When orthorhombic Pt₃Zn₅ in Pmm2, No. 25 is calculated with MACE-MPA-0 (machine-learned potential) (remark: without LO-TO splitting), the highest Γ-point phonon frequency is 199 cm⁻¹. We ran GGA-PBE on cubic TlO₄Cl in F4̄3m, No. 216 (remark: doubtful) and found that its direction-averaged hole mass m_h (harmonic mean) is 3.475 m_0. We ran SevenNet-l3i5+D3(BJ) (machine-learned potential) on trigonal YInGa₂O₆ in P3̄m1, No. 164 and found that its C44 is 93.84 GPa, its polycrystalline Poisson's ratio ν (Hill average) is 0.318, its longitudinal sound speed in the polycrystalline material is 6.571 km s⁻¹, its polycrystalline transverse sound velocity is 3.396 km s⁻¹ and its θ_D^el is 492.0 K. When cubic LiZn₁₃ in Fm3̄c, No. 226 is calculated with SevenNet-l3i5 (machine-learned potential), the volume per atom is 16 Å^3/atom. We ran PW91 on Sn2Ge5Si5 in P1 (+2.25% shear strain between [010] and [001]) and found that its calculated energy band gap is 0.0 eV. We ran DFT-LDA on Zn2PBr in P3m1 and found that its C44 is 7.55 GPa, its polycrystalline Poisson's ratio ν (Hill average) is 0.348, its longitudinal sound speed in the polycrystalline material is 3.872 km s⁻¹, its polycrystalline transverse sound velocity is 1.869 km s⁻¹ and its θ_D^el is 222.3 K. When MgSrO4 in I422 is calculated with PBEsol+D3, the conduction-band effective mass is 0.84 m_0. We ran LDA (VWN) on half-Heusler NbCoSb in F-43m and found that its DOS within ~0.2 eV of E_F is 1.459 states/eV per atom and its avg. Fermi velocity v_F is 2.045 10⁵ m/s. We ran PBE+D3(BJ) on 2H-WSe2 in P63/mmc (+0.8% biaxial strain in the (0001) plane) and found that its a-axis length is 3.307 Å, its c lattice constant is 12.75 Å, its density is 9.400 g cm⁻³, its mean NN distance is 2.541 Å, its distance from tungsten to the closest atom in its first coordination shell is 2.541 Å and its distance from tungsten to the furthest atom in its first coordination sphere is 2.541 Å. When unstrained WSe2 (2H, P63/mmc) is measured, a = 3.282, c = 12.937 Å and the density is 9.4 g/cm³. When hexagonal NaCa₄AsO₃ in P6̄m2, No. 187 is calculated with MACE-MPA-0 (machine-learned potential) (remark: without LO-TO splitting), the highest Γ-point phonon frequency is 484 cm⁻¹. We ran PET-OMat-S (machine-learned potential) on MgCd3O4 in Pm-3m and found that its volume per atom is 13 Å^3/atom. We ran GGA-PBE on tetragonal MnFe₇N₂ in P4/mmm, No. 123 and found that its DOS within ~0.2 eV of E_F is 0.970 states/eV per atom, its electron spin polarization in an energy window around E_F is -42.67 % and its maximum atom-resolved spin moment is 3.608 Bohr magnetons. When trigonal InGa₂Al₃N₆ in P3m1, No. 156 (biaxially strained by -2.4% in the (101̄0) plane) is calculated with GGA-PBE, the c lattice constant is 15.44 Å, the density is 5.052 g cm⁻³, the mean NN distance is 1.912 Å, the distance from gallium to the closest atom in its first coordination shell is 1.947 Å, the distance from gallium to the furthest atom in its first coordination sphere is 1.965 Å and the ε_⊥ (normal to the (101̄0) plane) is 1.618 %. We ran MACE-MPA-0 (machine-learned potential) on orthorhombic WNbIr₂O₈ in Pmmm, No. 47 and found that its lowest Γ-point phonon frequency excluding acoustic modes (imaginary reported as negative) is -140.5 cm⁻¹. We ran GGA-PBE on hexagonal TaMoN₂ in P6₃/mmc, No. 194 and found that its density is 12.09 g cm⁻³, its mean NN distance is 2.188 Å, its a-axis length is 2.885 Å, its c lattice constant is 11.62 Å and its Ta-site bond length averaged over the 6 nearest neighbours is 2.256 Å. We ran PBE+U on tetragonal Gd₂HfRh₅B₂ in P4/mbm, No. 127 and found that its total magnetic moment per atom is 1.4 μB per atom.